At the LDA level, tetragonal magnesium selenate (MgSeO<sub>4</sub>) (I-4, no. 82) shows a theoretical min. direct gap of 4.266 eV.
According to HSE06, the (100) surface of tetragonal AgLi<sub>2</sub>AsS<sub>4</sub> (I-42m, no. 121) (11.1 Å thick) has a theoretical min. direct gap of 2.387 eV.
According to r2SCAN, the (100) surface of tetragonal Na<sub>2</sub>RbSbO<sub>4</sub> (I-42m, no. 121) (11.9 Å thick) has a theoretical min. direct gap of 3.074 eV.
At the HSE06 level, the (100) surface of tetragonal ordered InAs<sub>0.2</sub>Sb<sub>0.8</sub> (I-4, no. 82) (20.3 Å thick) shows a theoretical min. direct gap of 0.912 eV.
According to HISS, the (11-20) surface of rhombohedral BiBa<sub>2</sub>I (R-3m, no. 166) (12.6 Å thick) has a theoretical min. direct gap of 1.237 eV.
At the r2SCAN+D4 level, the (100) surface of tetragonal Cs<sub>2</sub>TeCl<sub>4</sub>Br<sub>2</sub> (I4/mmm, no. 139) (3.8 Å thick) shows a theoretical min. direct gap of 2.961 eV.
According to HSE06, the (110) surface of orthorhombic ordered InP<sub>0.25</sub>As<sub>0.75</sub> (Pmn2<sub>1</sub>, no. 31) (8.3 Å thick) has a theoretical min. direct gap of 1.331 eV.
At the r2SCAN level, monoclinic Hf<sub>3</sub>Ca<sub>2</sub>O<sub>8</sub> (C2/m, no. 12) shows a theoretical min. direct gap of 4.955 eV.
At the PBEsol level, the (11-20) surface of trigonal CdAgNaSe<sub>2</sub> (P3m1, no. 156) (6.5 Å thick) shows a theoretical min. direct gap of 1.538 eV.
According to HISS, trigonal HfGa<sub>2</sub>CdO<sub>6</sub> (P-3m1, no. 164) has a theoretical min. direct gap of 3.628 eV.
At the HSE06+D3(BJ) level, an isolated sheet of rhombohedral Ga<sub>2</sub>RaBr<sub>6</sub> (R3, no. 146) (4L) shows a theoretical min. direct gap of 4.120 eV.
At the HISS level, the (001) surface of lapieite (NiCuSbS<sub>3</sub>) (12.1 Å thick) shows a theoretical min. direct gap of 2.359 eV.